Calculated properties

formula  space group  system  functional  remark  surface energy [J m⁻²]
tetragonal Ca4As2O  I-42d  (100) surface plane  r2SCAN+rVV10  may be polar  1.01